Simulation summary

Q: What does r2SCAN meta-GGA give for CuHgO2(010) in C2/m (7.5 Å thick film)?
A: The work function is 4.91 eV.